Compound  Space group  Functional  Bulk modulus [GPa]
SnSSe  #164  rev-vdW-DF2  33